Simulation summary

Task: estimate the r2SCAN+rVV10 result for the band of the Ge-B stretch of BH2 bonded to Ge and Si (mixed with the twist of BH2 bonded to Ge and Si; one mode per cell) at the reacting site after the step BH3(g) + H* → BH2* + H2(g) (at a surface Ge atom next to Si) on (2×1) phase of H-covered Si(001) (lateral cell size 2.4 nm²) (remark: not checked against measurements; the product may have lower forms).
Answer: infrared intensity (per cell, field normal to the surface) 0.1 km/mol

Q: What does LC-ωPBE-D3(BJ)/SMD//B3LYP-D4 give for the wet-etch step in which aqueous HF2⁻ breaks the Ga-N bond of the GaN cluster model Ga(OH)F(H2O)-NHGa(OH)2(H2O) (pathway with the entering group first bound to the metal, at 1 M etchant with 3 more explicit waters) (remark: this method missed its lab check; the change with temperature is unreliable; the metal has fewer neighbors than in many solids, so may react far more easily than its film; the metal may hold too few waters; ωB97M-V's barriers on metals are below measured ones; forms with a further bridge, which can be much lower, were left out)?
A: The log10 of the Eyring rate per bond in s⁻¹ (80 °C, 1 mol/L of etchant) is 3.0.

Q: What does PBE0-D3(BJ) on r2SCAN+rVV10 geometries give for the reaction Si-C + HBr → Si-Br + H-C of one molecule with one Si-C bond in amorphous SiOCN with 11 at.% H (Si40O40N18C10H14 model) (one representative site, d(Si–C) = 1.84 Å, attacked Si bound to 1 O + 3 C, leaving C to 2 H + 2 Si, ∠Si–C–X = 105°, 109°, 114°) (remark: the glass is a bond-switching model)?
A: The calculated gap of the cell at Γ (before the molecule comes) is 6.46 eV, the calculated gap of the cell at Γ (with the molecule beside it, before it reacts) is 6.47 eV and the calculated gap of the cell at Γ (in the product) is 6.33 eV.

Q: What does HSE06 on r2SCAN geometries give for an O atom (bonded to 1 Ga and 3 Zn; 3.03 Å from the defect) at interstitial H (charge -1; as a hydroxyl; nearest metals Zn at 2.2 Å, Zn at 2.4 Å, Zn at 2.4 Å, Zn at 2.4 Å and Zn at 2.7 Å) in amorphous Ga-Zn-O with Ga:Zn = 1:2 (remark: such values missed their lab check; a learned potential made the glass; metals trap two of the electrons, and in HSE06 such forms are almost never as stable as charge +1; includes a lasting rearrangement of the glass)?
A: The quadrupole coupling C_Q of ¹⁷O is -2.29 MHz.

Q: What does harmonic transition-state theory on RPBE//rev-vdW-DF2 give for the reaction MoCp2* → Mo(Cp)* + (Cp)* on Si-terminated hexagonal MoSi2(10-11) (remark: the surface itself rearranges)?
A: The log10 of the forward rate constant in s⁻¹ (200 °C) is 6.5, the log10 of the forward rate constant in s⁻¹ (300 °C) is 7.8 and the log10 of the forward rate constant in s⁻¹ (400 °C) is 8.8.

Task: estimate the rev-vdW-DF2 result for Al(CH3)2Cl* → Al(CH3)Cl* + CH3* on F-precovered, Al-terminated Al3Ta(110) (15.1 F/nm²) (simulation cell of 1.4 nm² in the surface plane) (remark: this method missed its lab check on clean surfaces' barriers; the layer has a lower arrangement that the search missed; the saddle has no imaginary mode on a rigid slab; the surface itself rearranges; counts from the reactant's rearranged layer; the search may have missed a lower arrangement of the layer; may include a further rebuilding of the surface; it binds differently on the clean surface; the clean surface's value is doubtful).
Answer: energy of the transition state less that on the clean surface, both relative to the gas 1.24 eV

Q: What does r2SCAN+rVV10 give for In/Lu co-substituted AlN in the layered hexagonal phase, kept flat, with cation-site fractions of 4.17% and 4.17%, respectively (0 GPa, Al44In2Lu2N48 quasirandom supercell, single configuration)?
A: The mean Bader charge of Al is 2.52 e, the mean Bader charge of In is 1.65 e, the mean Bader charge of Lu is 1.93 e and the mean Bader charge of N is -2.46 e.

Q: What does HSE06 on r2SCAN+rVV10 geometries give for P42/nmc-phase Hf0.75Zr0.25O2 whose cation sites are 12.5% Al and whose O sites are 3.12% vacant, the vacancies compensating the dopant (0 GPa, Hf21Zr7Al4O62 quasirandom supercell, single configuration) (remark: not checked against measurements; the tetragonal cell is distorted, and is tetragonal only on average)?
A: The highest filled level relative to the polar Pca21 phase's (aligned at the anions) is 0.09 eV and the lowest empty level relative to the polar Pca21 phase's (aligned at the anions) is 0.24 eV.

Task: estimate the PBEsol on r2SCAN+rVV10 geometries result for a freestanding (101)-oriented tetragonal HfO2 (P42/nmc) thin film with a thickness of 5 cation layers (indexed with a = 3.6 Å, b = 3.6 Å, c = 5.2 Å, coverage of 6 H2O per 45 Å² on each surface) (remark: the same calculation in r2SCAN+rVV10 missed its lab check; the bare film is only metastable).
Answer: energy change from the bare film (per H2O taken up, negative if favorable) -1.005 eV

Task: estimate the HSE06 on r2SCAN+rVV10 geometries result for the polar orthorhombic Pca21 phase of ZrO2 codoped with nitrogen on 3.12% and hydrogen on 3.12% of the anion sites (zero stress, Zr32O60N2H2 supercell, lowest-energy unconstrained polarization switching path found for 32 formula units) (remark: not checked against measurements; its saddle is one of uniform reversal).
Answer: switching barrier 34.9 meV per formula unit

Q: What does PBE0-D3(BJ) on r2SCAN+rVV10 geometries give for one He atom in vitreous SnO2 (lowest-energy site in one cell, centered 1.9 Å from the nearest atom of the pristine glass, shortest contact He–O 2.27 Å) (remark: not checked against measurements; a learned potential made the glass)?
A: The solution energy (from the free gas, negative if bound) is 0.44 eV.

Q: What does G0W0@ωB97X-D3(BJ)//ωB97X-D3(BJ) give for gaseous Si(NMe2)3(OH) (name: tris(dimethylamino)(hydroxy)silane)?
A: The binding energy of occupied level 13 (counted from the highest, with levels of like energy grouped) is 15.5 eV, the binding energy of occupied level 14 (counted from the highest, with levels of like energy grouped) is 16.1 eV, the binding energy of occupied level 15 (counted from the highest, with levels of like energy grouped) is 16.7 eV and the binding energy of occupied level 16 (counted from the highest, with levels of like energy grouped) is 17.9 eV.

Task: estimate the DFT-r2SCAN result for an O atom (bonded to 2 Ga and 1 Zn; 2.53 Å from the defect) at an O vacancy holding one H (charge -1; as H on metal; the missing O was bonded to 1 In, 1 Ga and 2 Zn; nearest metals In at 1.6 Å, Ga at 1.6 Å, Zn at 2.5 Å, Ga at 2.9 Å and Zn at 2.9 Å) in amorphous In-Ga-Zn-O (In:Ga:Zn = 1:1:2) (remark: such values missed their lab check; a learned potential made the glass; metals trap two of the electrons, and in HSE06 such forms are almost never as stable as charge +1).
Answer: quadrupole coupling C_Q of ¹⁷O 3.14 MHz and field-gradient asymmetry η 0.44

Task: estimate the HISS result for an O vacancy near the interface of amorphous Al2O3 on monolayer MoS2 (3.8 Å into the amorphous Al2O3 from interface 2, at a site bonded to 3 Al, Fermi level at the VBM of monolayer MoS2, against O2 molecules) (remark: one site in one model; not checked against measurements).
Answer: formation energy (charge 0) 6.94 eV

Task: estimate the r2SCAN on HSE06 geometries result for a complex of fluorine on the oxygen site and a magnesium vacancy defect in rock salt magnesium oxide (charge +1, spin 1, about Cs symmetry, nucleus: O with 5 Mg at 2.12 to 2.23 Å, with the most spin) (remark: HSE06, which gave the structure, may spread the hole too far).
Answer: quadrupole coupling eQVzz/h of ¹⁷O -10.9 MHz and net spin on the atom (in its Voronoi cell) 0.611 electrons

Task: estimate the DFT-r2SCAN result for Ru on an Al site at the Al-terminated θ-CuAl2(001)/Ta-terminated WC-type TaN(0001) coincidence interface (Al replaced by a solute atom 3.6 Å from the interface, coverage one solute per 1.08 nm², 3 and 15 surface cells matched, relative rotation 15°, TaN strained 0.1% and -3.7%) (remark: not checked against measurements; an idealized interface, with no sites tried inside the TaN).
Answer: segregation energy from a substitutional site in bulk CuAl2 (negative if bound) -0.97 eV